Calculated properties

r²SCAN+rVV10 gives the reaction O-H* + Ru(dmbd)(CO)3 → O-Ru(CO)3(dmbd·H)* (Ru(dmbd)(CO)3 = tricarbonyl(2,3-dimethylbutadiene)ruthenium) at a full inhibitor layer of acetic acid (bound by AcOH + OH* → C2H3O2* + H2O; 3.4 per nm²), less one molecule per cell, on OH-terminated amorphous SiO<sub>2</sub> (4.1 OH nm⁻²) (1.45 nm² cell) (remark: one patch of a glass that a learned potential made; the slab has a lower form) a reacting H–C bond distance at the saddle point of 1.24 Å, a reacting Ru–O bond distance at the saddle point of 2.97 Å, a reacting O–H bond distance at the saddle point of 1.51 Å and a reacting Ru–C bond distance at the saddle point of 2.36 Å.